MgIn2(10-10) surface [P-62m, #189], d_slab = 14.5 Å by PBEsol (remark: doubtful) => density of states within about 0.2 eV of the Fermi energy 0.460 states/eV per atom